DFT results

formula & space group & method & r²SCAN adhesion energy per unit area on nickel (001) [J m⁻²] \\
\hline
W$_{6}$RuC$_{7}$ & P$\bar{6}$ & r2SCAN meta-GGA & 4.02 \\